DFT results

Compound	Space group	Case	Theory	Remark	Result
zincblende Si0.5Ge0.5	F-43m	Ni incorporated on the Si sublattice (Ni_Si), ordered alloy, q = -2, S = 1, ~C_3v	HSE06 hybrid DFT	-	total spin population on the Ge atoms 0.40 electrons; total spin population on the Ni atoms 1.30 electrons; total spin population on the Si atoms 0.30 electrons
rutile GeO2	P4_2/mnm	Zn incorporated on the Ge sublattice (Zn_Ge), paramagnetic S = 3/2 center, net charge +1, roughly C2h geometry	DD-PBE0 on HSE06 geometries	-	total spin population on the Ge atoms -0.06 electrons; total spin population on the O atoms 2.89 electrons; total spin population on the Zn atoms 0.17 electrons
diamond-cubic Ge	Fd-3m	Mn on Ge's site, at the measured lattice, charge -1, spin 2, about Cs symmetry	r²SCAN on HSE06 geometries	-	total spin population on the Ge atoms -0.25 electrons; total spin population on the Mn atoms 4.25 electrons
hexagonal La2O3	-	Ge–Y complex (Ge_La–Y_La), 0 charge state, S = 1/2, symmetry close to Cs	r²SCAN on HSE06 geometries	this charge is never the stable one	total spin population on the Ge atoms 0.43 electrons; total spin population on the La atoms 0.06 electrons; total spin population on the O atoms 0.51 electrons; total spin population on the Y atoms 0.00 electrons
cubic Y2O3	Ia-3	Ge on Y's site, charge 0, spin 1/2, on the Y site with 6 O at a mean 2.28 Å, about C3 symmetry	r²SCAN on HSE06 geometries	this charge is never the stable one	total spin population on the Ge atoms 0.46 electrons; total spin population on the O atoms 0.50 electrons; total spin population on the Y atoms 0.04 electrons